[DFT (PBE)] Ta₂NbSi₆ in C222, no. 21, +2.4% [010] uniaxial strain, lateral dimensions fixed: near-Fermi-level density of states (DOS, window half-width ≈ 0.2 eV) = 0.340 states/eV per atom, total energy per atom referenced to zero strain = 8.771 meV atom⁻¹, uniaxial stress (+ tensile, − compressive) = 7.691 GPa
[DFT (PBE)] Hf₃P₂S₃ in P-62m, no. 189, biaxial ε∥ = +0.5%, (0001) plane: near-Fermi-level density of states (DOS, window half-width ≈ 0.2 eV) = 0.143 states/eV per atom, total energy per atom referenced to zero strain = 0.782 meV atom⁻¹, mean in-plane normal stress in the tension-positive convention = 1.589 GPa